Simulation summary

amorphous MoO3 with 4.1 OH per nm² (a model of molybdenum's native oxide), bis(ethylcyclopentadienyl)ruthenium adsorbed on a full inhibitor layer of bis(dimethylamino)dimethylsilane (bound by SiMe2(NMe2)2 + H* → SiC4H12N* + C2H7N; 2.0 per nm²), 1.46 nm² cell by r2SCAN+rVV10 (remark: not checked against measurements; one patch of a glass that a learned potential made) → adsorption energy of the intact molecule, negative when bound -0.76 eV
hydroxylated monoclinic ZrO2(-111), with 4.5 bridging OH per nm², reaction O-H* + MoO2(acac)2 → O-MoO(OH)(acac)2* (MoO2(acac)2 = bis(acetylacetonato)dioxomolybdenum), 1.33 nm² cell by r2SCAN+rVV10 (remark: this method missed its lab check on barriers; crowded by its periodic images; includes a rearrangement of the surface) → activation energy from the adsorbed state 1.50 eV
amorphous Ta2O5 with 4.7 OH per nm², reaction O-H* + Mo(MeCp)(CO)2(NO) → O-Mo(CO)2(NO)* + MeCpH (Mo(MeCp)(CO)2(NO) = dicarbonyl(methylcyclopentadienyl)(nitrosyl)molybdenum), 1.27 nm² cell, gas at 10 Pa by transition-state theory on rev-vdW-DF2//r2SCAN+rVV10 (remark: this method missed its lab check on sticking probabilities; an upper limit; one patch of a glass that a learned potential made; the slab has a lower form) → lg(r_net / s⁻¹) per site, competing pathways excluded, T = 150 °C -2.6, lg(r_net / s⁻¹) per site, competing pathways excluded, T = 250 °C -2.5, lg(r_net / s⁻¹) per site, competing pathways excluded, T = 350 °C -2.4, lg(r_net / s⁻¹) per site, competing pathways excluded, T = 450 °C -2.3
bare TiN(100) surface, reaction MoO2Br2 → MoO2Br* + Br* at a full inhibitor layer of butanethiol (bound by BuSH → C4H9S* + ½ H2; 5.6 per nm²), surface cell area 1.78 nm², p = 10 Pa by transition-state theory on optB88-vdW//r2SCAN+rVV10 (remark: not checked against measurements; from a constrained structure, not a true saddle; other bonds change too; the inhibitors move aside, over an unknown barrier; the reference layer relaxed to a lower form; the top is only an upper limit; the top may be a constrained point on the way into the layer; with estimated vibrations) → log10(k/s⁻¹) from the adsorbed state at 400 °C 1.6, log10 of the backward rate constant (s⁻¹) at 400 °C -1.7, log10 of the reactive sticking probability at 400 °C -12.9
β-Si3N4(0001) with a mixed termination of Si-H at 6.0 nm⁻² and NH at 6.0 nm⁻², tetrakis(dimethylamido)hafnium adsorbed, cell footprint 1.50 nm² by transition-state theory on HSE06-D3(BJ)//r2SCAN+rVV10 (remark: not checked against measurements) → log10[k_des,mol (s⁻¹)] at 150 °C 10.3, log10[k_des,mol (s⁻¹)] at 250 °C 12.4
amorphous HfO2 with 6.7 OH per nm², reaction O-H* + InCp → O-In* + CpH (InCp = (cyclopentadienyl)indium) at a full inhibitor layer of (dimethylamino)trimethylsilane (bound by SiMe3(NMe2) + H* → SiC3H9* + C2H7N; 2.5 per nm²), less one molecule per cell,, 1.19 nm² cell by HSE06-D3(BJ)//r2SCAN+rVV10 (remark: not checked against measurements; one patch of a glass that a learned potential made) → TS energy relative to separated reactants -0.01 eV, activation energy from the adsorbed state 0.91 eV, ΔE‡ shift of the TS level by the inhibitor (inhibited − uninhibited, best site on each) 0.07 eV, ΔE, separated reactants → adsorbed products -0.67 eV, E(separated products) − E(separated reactants) -0.14 eV
bare W(110), MoF6 adsorbed on a full inhibitor layer of aniline (bound by aniline → C6H6N* + ½ H2; 2.7 per nm²), 1.48 nm² cell by transition-state theory on rev-vdW-DF2//r2SCAN+rVV10 (remark: not checked against measurements; with estimated vibrations) → Arrhenius activation energy of molecular desorption at 400 °C 1.71 eV, log10[k_des,mol (s⁻¹)] at 250 °C 0.0, log10[k_des,mol (s⁻¹)] at 400 °C 3.7, log10[k_des,mol (s⁻¹)] at 550 °C 6.1
wurtzite CoO(0001) with 5.7 bridging OH per nm² (a model of cobalt's native oxide), reaction MoCl5 → MoCl4* + Cl* at a full inhibitor layer of butylphosphonic acid (bound by BuPO3H2 → PC4H10O3* + H*; 2.8 per nm²), less one molecule per cell,, 1.40 nm² cell by optB88-vdW//r2SCAN+rVV10 (remark: not checked against measurements; from a constrained structure, not a true saddle; its electronic state is in doubt; this method nearly closes the oxide's gap) → TS energy relative to separated reactants -1.94 eV, activation energy from the adsorbed state 0.09 eV, ΔE‡ shift of the TS level by the inhibitor (inhibited − uninhibited, best site on each) 2.02 eV